Simulation summary

LDA predicts that Nb2VAu2 [Fmmm] has a density of states within about 0.4 eV of the Fermi level of 0.743 states/eV per atom.
r²SCAN gives TaOsFeZn [Imm2] a density of states within about 0.4 eV of the Fermi level of 0.746 states/eV per atom, a spin polarisation near the Fermi level of -67.08 % and a largest spin moment on one atom of 1.361 μB.
optB86b-vdW gives NbWIrO9 [P3m1] a density of states within about 0.4 eV of the Fermi level of 0.357 states/eV per atom.
optPBE-vdW gives Zr4V4SnGe3 [I4mm] a density of states within about 0.4 eV of the Fermi level of 0.569 states/eV per atom and an energy of mixing from ZrVSn and ZrVGe in the P4/nmm structure of 19.76 meV/atom.
HSE06 gives Gd3Pd5RhIn3 [Imm2] a density of states within about 0.4 eV of the Fermi level of 0.477 states/eV per atom, a spin polarisation near the Fermi level of 2.12 %, a largest spin moment on one atom of 7.117 μB and an energy of mixing from GdPd2In and GdRh2In in the Fm-3m structure of 17.29 meV/atom.
PBEsol predicts that GeSi5C5Sn [P3m1] (at 20 GPa) has a density of states within about 0.4 eV of the Fermi level of 0.131 states/eV per atom.
rev-vdW-DF2 predicts that Nb2SeS [Pmm2] has a density of states within about 0.4 eV of the Fermi level of 0.628 states/eV per atom and an energy of mixing from NbS and NbSe in the P-6m2 structure of -10.70 meV/atom.
AM05 gives Au2AgCd [P4/mmm] a density of states within about 0.4 eV of the Fermi level of 0.282 states/eV per atom.
LDA gives Rh10SnPb [C2/m] a density of states within about 0.4 eV of the Fermi level of 1.190 states/eV per atom.
r²SCAN predicts that TiNb3Pd8 [Immm] has a density of states within about 0.4 eV of the Fermi level of 0.526 states/eV per atom and a highest zone-centre vibration of the computed cell of 229.7 cm⁻¹.
HSE06 predicts that CaFeC [P4/nmm] has a density of states within about 0.4 eV of the Fermi level of 0.235 states/eV per atom.
PBEsol predicts that Y3Ru2Au [P4/mmm] has a density of states within about 0.4 eV of the Fermi level of 0.505 states/eV per atom.